First-principles data

- the aqueous cleavage of the Si-N bond of Si(NH2)3-NHSiF3 (a cluster model of silicon nitride) by HF with H3O⁺, 3 further explicit waters, etchant at 1 mol/L, its parts already together, associative path: ωB97M-V/SMD//B3LYP-D4 (remark: this method missed its lab check) electronic energy of intermediate 1 (adduct) referenced to the infinitely separated reactants -137.8 kJ/mol, ΔE_elec of transition state TS2 (2-fold H transfer) vs. separated reactants -136.2 kJ/mol, electronic energy of the second reaction intermediate (adduct) measured from the reactants at infinite separation -195.2 kJ/mol, relative electronic energy of TS3 (Si–O bond forming, separated reactants = 0) -162.3 kJ/mol
- Si-O bond breaking by HF2⁻(aq) in SiO2 modeled as a SiF3-OSiH3 cluster, 1 further explicit water, etchant at 1 mol/L, associative path: ωB97M-V/SMD//B3LYP-D4 (remark: this method missed its lab check; with so few waters the separated reactants lie too high, so the etchant seems too reactive) electronic energy of intermediate 1 (adduct) referenced to the infinitely separated reactants -85.2 kJ/mol, electronic energy of transition state 2, where the silicon–oxygen bond forms, relative to infinitely separated reactants -63.7 kJ/mol, electronic energy of the second reaction intermediate (adduct) measured from the reactants at infinite separation -84.5 kJ/mol, relative electronic energy of TS3 (Si-O bond breaking with 2 H transfers) vs. separated reactants -63.3 kJ/mol, electronic energy of the post-reaction complex with respect to the separated reactants -109.4 kJ/mol